DFT results

With DFT-LDA, we obtain for neutral Sb on the In site in trigonal AlInPSb (P3m1) (relative to the pure elements, supercell of 36 atoms) (remark: doubtful: it includes the strain energy of another functional's geometry) a defect formation energy of 1.21 eV.
Calculations on Rh on the Cu site in auricupride (Cu₃Au) (4.17% Rh-doped) with DFT (PBEsol) yield a density of states within about 0.4 eV of the Fermi level of 0.316 states/eV per atom.
Calculations on a (101)-oriented tetragonal Al₅Ni₂RuTi₂ surface (P4/mmm) (film 5.7 angstroms in thickness) with HSE06 hybrid DFT (remark: doubtful: it includes the strain energy of another functional's geometry) yield a surface energy of 2.39 J/m2.
Calculations on a (010)-oriented monoclinic ZnMnF₄ surface (P2₁/c) (film 4.8 angstroms in thickness) with r2SCAN meta-GGA (remark: not the ground state) yield an electron affinity of 3.86 eV.